DFT results

When C on O's site with added H near the interface of amorphous SiO2 on amorphous InGaZnO4 (model 2) (1.7 Å into the amorphous SiO2 from interface 1) is calculated with HSE06 hybrid DFT (remark: one site in one model; the passivant doesn't stay bonded at the defect; includes a wider rearrangement of the stack; this method missed its lab check), the transition level above valence band of amorphous InGaZnO4 (+3/+1) is 1.30 eV. We ran HISS on an O vacancy with added N near the interface of amorphous Al2O3 on amorphous InGaZnO4 (2.4 Å into the amorphous InGaZnO4 from interface 1) (remark: one site in one model; a metastable level in HSE06; the glass itself may hold the carrier; includes a wider rearrangement of the stack; the same calculation in HSE06 missed its lab check) and found that its transition level above valence band of amorphous InGaZnO4 (+1/0) is 2.57 eV.